Simulation summary

crystal & space group & system & method & mean atomic volume [Å³/atom] \\
\hline
BaCa$_{2}$P$_{2}$ (barium calcium phosphide) & P$\bar{3}$m1, No. 164 & - & r2SCAN & 31.0 \\
In$_{2}$GaAs$_{2}$Sb & P3m1, No. 156 & +1.6% uniaxial strain along [0001] & r²SCAN+SOC & 29.0 \\